Calculated properties

Compound, Symmetry, Functional, Result
NiCl3, P312, r²SCAN+U+rVV10 shifted to the HSE06 gap, calculated blueshift of the absorption onset from the bandgap 0.12 eV; photon energy at which the direct absorption coefficient reaches 10 μm⁻¹ 2.06 eV; α at 589 nm (direct transitions only) 8.3 per μm; ideal solar cell efficiency for a 0.5 μm thick absorber with direct absorption only 23.8 %
LuInI6, C2, r²SCAN shifted to the HSE06 gap + spin-orbit coupling, calculated blueshift of the absorption onset from the bandgap 0.14 eV; photon energy at which the direct absorption coefficient reaches 10 μm⁻¹ 2.81 eV; α at 589 nm (direct transitions only) 0.00 per μm; ideal solar cell efficiency for a 0.5 μm thick absorber with direct absorption only 15.3 %
BaGe7P12, R-3, r²SCAN shifted to the HSE06 gap, calculated blueshift of the absorption onset from the bandgap 0.14 eV; photon energy at which the direct absorption coefficient reaches 10 μm⁻¹ 2.27 eV; α at 589 nm (direct transitions only) 3.9 per μm; ideal solar cell efficiency for a 0.5 μm thick absorber with direct absorption only 24.5 %
rhombohedral silver bismuth sulfide, R-3m, r²SCAN shifted to the HSE06 gap, calculated blueshift of the absorption onset from the bandgap 0.74 eV; photon energy at which the direct absorption coefficient reaches 10 μm⁻¹ 2.22 eV; α at 589 nm (direct transitions only) 2.1 per μm; ideal solar cell efficiency for a 0.5 μm thick absorber with direct absorption only 12.6 %
monoclinic PdUCl6, C2/m, r²SCAN+rVV10 shifted to the HSE06 gap, calculated blueshift of the absorption onset from the bandgap 0.00 eV; photon energy at which the direct absorption coefficient reaches 10 μm⁻¹ 1.84 eV; ideal solar cell efficiency for a 0.5 μm thick absorber with direct absorption only 26.4 %
Ni3GeS4, C2, r²SCAN shifted to the HSE06 gap, calculated blueshift of the absorption onset from the bandgap 0.04 eV; photon energy at which the direct absorption coefficient reaches 10 μm⁻¹ 1.15 eV; α at 589 nm (direct transitions only) 73 per μm; ideal solar cell efficiency for a 0.5 μm thick absorber with direct absorption only 30.0 %
monoclinic BaAsSe3, P2_1/c, r²SCAN+rVV10 shifted to the HSE06 gap, calculated blueshift of the absorption onset from the bandgap 0.14 eV; photon energy at which the direct absorption coefficient reaches 10 μm⁻¹ 2.63 eV; α at 589 nm (direct transitions only) 0.00 per μm; ideal solar cell efficiency for a 0.5 μm thick absorber with direct absorption only 10.7 %
monoclinic RbAmCl6, C2/m, r²SCAN+rVV10 shifted to the HSE06 gap, calculated blueshift of the absorption onset from the bandgap 0.38 eV; photon energy at which the direct absorption coefficient reaches 10 μm⁻¹ 2.09 eV; α at 589 nm (direct transitions only) 12 per μm; ideal solar cell efficiency for a 0.5 μm thick absorber with direct absorption only 21.1 %
tetragonal vanadium dioxide, P4/ncc, r²SCAN+U shifted to the HSE06 gap, calculated blueshift of the absorption onset from the bandgap 0.10 eV; photon energy at which the direct absorption coefficient reaches 10 μm⁻¹ 3.38 eV; α at 589 nm (direct transitions only) 0.00 per μm; ideal solar cell efficiency for a 0.5 μm thick absorber with direct absorption only 9.9 %
Ac2MgN2I2, I4/mmm, r²SCAN+rVV10 shifted to the HSE06 gap, calculated blueshift of the absorption onset from the bandgap 1.31 eV; photon energy at which the direct absorption coefficient reaches 10 μm⁻¹ 3.50 eV; α at 589 nm (direct transitions only) 0.29 per μm; ideal solar cell efficiency for a 0.5 μm thick absorber with direct absorption only 5.8 %
orthorhombic FrLa2AgS4, Cmcm, r²SCAN+rVV10 shifted to the HSE06 gap, calculated blueshift of the absorption onset from the bandgap 1.09 eV; photon energy at which the direct absorption coefficient reaches 10 μm⁻¹ 3.63 eV; α at 589 nm (direct transitions only) 0.00 per μm; ideal solar cell efficiency for a 0.5 μm thick absorber with direct absorption only 6.1 %
Bi2Se2Cl7, P4/n, r²SCAN+rVV10 shifted to the HSE06 gap, calculated blueshift of the absorption onset from the bandgap 0.06 eV; photon energy at which the direct absorption coefficient reaches 10 μm⁻¹ 2.27 eV; α at 589 nm (direct transitions only) 0.00 per μm; ideal solar cell efficiency for a 0.5 μm thick absorber with direct absorption only 16.9 %
monoclinic TlAg2CrF8, P2/m, r²SCAN+U shifted to the HSE06 gap, calculated blueshift of the absorption onset from the bandgap 0.26 eV; photon energy at which the direct absorption coefficient reaches 10 μm⁻¹ 3.02 eV; α at 589 nm (direct transitions only) 0.00 per μm; ideal solar cell efficiency for a 0.5 μm thick absorber with direct absorption only 13.6 %
triclinic V4OF11, P1, r²SCAN+U shifted to the HSE06 gap, calculated blueshift of the absorption onset from the bandgap 0.42 eV; photon energy at which the direct absorption coefficient reaches 10 μm⁻¹ 3.21 eV; α at 589 nm (direct transitions only) 0.00 per μm; ideal solar cell efficiency for a 0.5 μm thick absorber with direct absorption only 7.0 %
trigonal Cd3Te2S, P3m1, r²SCAN+rVV10 shifted to the HSE06 gap, calculated blueshift of the absorption onset from the bandgap 0.07 eV; photon energy at which the direct absorption coefficient reaches 10 μm⁻¹ 2.91 eV; α at 589 nm (direct transitions only) 3.8 per μm; ideal solar cell efficiency for a 0.5 μm thick absorber with direct absorption only 27.1 %
monoclinic K2Tl2SnO6, C2/m, r²SCAN shifted to the HSE06 gap, calculated blueshift of the absorption onset from the bandgap 0.69 eV; photon energy at which the direct absorption coefficient reaches 10 μm⁻¹ 3.76 eV; α at 589 nm (direct transitions only) 0.00 per μm; ideal solar cell efficiency for a 0.5 μm thick absorber with direct absorption only 3.8 %
Li3Sc3SiS8, R-3m, r²SCAN shifted to the HSE06 gap, calculated blueshift of the absorption onset from the bandgap 1.17 eV; photon energy at which the direct absorption coefficient reaches 10 μm⁻¹ 3.16 eV; α at 589 nm (direct transitions only) 0.68 per μm; ideal solar cell efficiency for a 0.5 μm thick absorber with direct absorption only 15.3 %
tetragonal Ba2BiCoO6, I4/mmm, r²SCAN+U shifted to the HSE06 gap, calculated blueshift of the absorption onset from the bandgap 0.20 eV; photon energy at which the direct absorption coefficient reaches 10 μm⁻¹ 2.36 eV; α at 589 nm (direct transitions only) 6.1 per μm; ideal solar cell efficiency for a 0.5 μm thick absorber with direct absorption only 24.8 %
tetragonal Na5CuO4, P4/nmm, r²SCAN shifted to the HSE06 gap, calculated blueshift of the absorption onset from the bandgap 0.70 eV; photon energy at which the direct absorption coefficient reaches 10 μm⁻¹ 3.07 eV; α at 589 nm (direct transitions only) 0.00 per μm; ideal solar cell efficiency for a 0.5 μm thick absorber with direct absorption only 5.5 %
K2LiTe2, C2/m, r²SCAN+rVV10 shifted to the HSE06 gap, calculated blueshift of the absorption onset from the bandgap 0.24 eV; photon energy at which the direct absorption coefficient reaches 10 μm⁻¹ 2.33 eV; α at 589 nm (direct transitions only) 0.00 per μm; ideal solar cell efficiency for a 0.5 μm thick absorber with direct absorption only 15.7 %
RbKZn2Sb2, P-3m1, r²SCAN+rVV10 shifted to the HSE06 gap, calculated blueshift of the absorption onset from the bandgap 0.02 eV; photon energy at which the direct absorption coefficient reaches 10 μm⁻¹ 1.60 eV; α at 589 nm (direct transitions only) 11 per μm; ideal solar cell efficiency for a 0.5 μm thick absorber with direct absorption only 32.7 %
rhombohedral K2BiInBr6, R3, r²SCAN+rVV10 shifted to the HSE06 gap, calculated blueshift of the absorption onset from the bandgap 0.02 eV; photon energy at which the direct absorption coefficient reaches 10 μm⁻¹ 2.70 eV; α at 589 nm (direct transitions only) 0.00 per μm; ideal solar cell efficiency for a 0.5 μm thick absorber with direct absorption only 17.5 %
tetragonal cobalt(II) sulfide, P4/m, r²SCAN shifted to the HSE06 gap, calculated blueshift of the absorption onset from the bandgap 0.01 eV; photon energy at which the direct absorption coefficient reaches 10 μm⁻¹ 2.62 eV; α at 589 nm (direct transitions only) 0.00 per μm; ideal solar cell efficiency for a 0.5 μm thick absorber with direct absorption only 11.6 %
Na2CeMnCl8, P2/m, r²SCAN+U+rVV10 shifted to the HSE06 gap, calculated blueshift of the absorption onset from the bandgap 0.15 eV; photon energy at which the direct absorption coefficient reaches 10 μm⁻¹ 1.72 eV; α at 589 nm (direct transitions only) 0.78 per μm; ideal solar cell efficiency for a 0.5 μm thick absorber with direct absorption only 22.2 %
monoclinic SrSbO3, P2_1/c, r²SCAN shifted to the HSE06 gap, calculated blueshift of the absorption onset from the bandgap 0.86 eV; photon energy at which the direct absorption coefficient reaches 10 μm⁻¹ 2.93 eV; α at 589 nm (direct transitions only) 0.00 per μm; ideal solar cell efficiency for a 0.5 μm thick absorber with direct absorption only 4.0 %
monoclinic NaCrGeSe3, P2_1/m, r²SCAN+rVV10 shifted to the HSE06 gap, calculated blueshift of the absorption onset from the bandgap 0.16 eV; photon energy at which the direct absorption coefficient reaches 10 μm⁻¹ 1.98 eV; α at 589 nm (direct transitions only) 14 per μm; ideal solar cell efficiency for a 0.5 μm thick absorber with direct absorption only 28.0 %
tetragonal La3MoN5, I4/mcm, r²SCAN shifted to the HSE06 gap, calculated blueshift of the absorption onset from the bandgap 0.62 eV; photon energy at which the direct absorption coefficient reaches 10 μm⁻¹ 2.86 eV; α at 589 nm (direct transitions only) 0.75 per μm; ideal solar cell efficiency for a 0.5 μm thick absorber with direct absorption only 16.0 %
monoclinic NaPb2LaSe4, P2/m, r²SCAN+rVV10 shifted to the HSE06 gap, calculated blueshift of the absorption onset from the bandgap 0.61 eV; photon energy at which the direct absorption coefficient reaches 10 μm⁻¹ 3.00 eV; α at 589 nm (direct transitions only) 0.26 per μm; ideal solar cell efficiency for a 0.5 μm thick absorber with direct absorption only 12.7 %
orthorhombic Y2ZrSe5, Pnma, r²SCAN shifted to the HSE06 gap, calculated blueshift of the absorption onset from the bandgap 0.40 eV; photon energy at which the direct absorption coefficient reaches 10 μm⁻¹ 2.50 eV; α at 589 nm (direct transitions only) 1.3 per μm; ideal solar cell efficiency for a 0.5 μm thick absorber with direct absorption only 18.5 %
trigonal Ba3Sc2PuO9, P-3m1, r²SCAN shifted to the HSE06 gap, calculated blueshift of the absorption onset from the bandgap 0.31 eV; photon energy at which the direct absorption coefficient reaches 10 μm⁻¹ 4.14 eV; α at 589 nm (direct transitions only) 0.00 per μm; ideal solar cell efficiency for a 0.5 μm thick absorber with direct absorption only 4.4 %
Ag2PbPuCl8, P-1, r²SCAN+rVV10 shifted to the HSE06 gap, calculated blueshift of the absorption onset from the bandgap 0.03 eV; photon energy at which the direct absorption coefficient reaches 10 μm⁻¹ 1.22 eV; ideal solar cell efficiency for a 0.5 μm thick absorber with direct absorption only 27.7 %
ScSeCl, P42/mmc, r²SCAN+rVV10 shifted to the HSE06 gap, calculated blueshift of the absorption onset from the bandgap 0.84 eV; photon energy at which the direct absorption coefficient reaches 10 μm⁻¹ 3.10 eV; α at 589 nm (direct transitions only) 0.00 per μm; ideal solar cell efficiency for a 0.5 μm thick absorber with direct absorption only 4.4 %